Computed values

Task: estimate the LDA result for LaPd6Sn (Fm-3m).
Answer: cell volume per atom 16 Å3/atom

Task: estimate the r²SCAN result for the (221) facet of orthorhombic Bi1 K1 Mo1 O6 Sr1 (Pna21) (remark: perhaps lowered by a distortion).
Answer: surface formation energy 0.4 J/m2

Task: estimate the derived from HSE06, and from the study of self-trapping (r2SCAN, with the carrier's self-interaction removed), with any spin-orbit correction result for Rb2GaO2F (Pna21).
Answer: calculated separation of the self-trapped hole level from the CBM (any SOC correction included in the gap) 2.35 eV

Task: estimate the r²SCAN result for Ba8AcZn3Ta6O27 (P-31m).
Answer: net magnetic moment μ 0.0 μB/atom

Task: estimate the a learned potential, on slabs that it relaxed and DFT didn't result for cubic As10 Cs3 Ga13 (Pm-3).
Answer: mean surface energy γ of the equilibrium morphology (slabs relaxed by ML force field, not by DFT) 0.63 J/m2, area fraction of the dominant facet family in the Wulff shape (MLIP-relaxed slabs, no DFT relaxation) 48 %, flatness of the equilibrium crystal shape from slabs relaxed with a machine-learning potential rather than DFT 1, Wulff shape elongation (MLIP-relaxed slabs, no DFT relaxation) 1 and Wulff shape sphericity (MLIP-relaxed slabs, no DFT relaxation) 0.98

Task: estimate the r²SCAN result for cubic Al1 La4 Te3 (Pm-3m).
Answer: G-modulus 29 GPa and elastic modulus 74 GPa

Task: estimate the r²SCAN result for tetragonal Ba1 O2 Sr1 (P4/mmm).
Answer: G-modulus 46 GPa and elastic modulus 116 GPa

Task: estimate the r²SCAN result for the (001) facet of tetragonal Ge2 Rh2 Tm1 (I4/mmm).
Answer: ΔE_ads of undissociated CH4 at the r²SCAN level -0.18 eV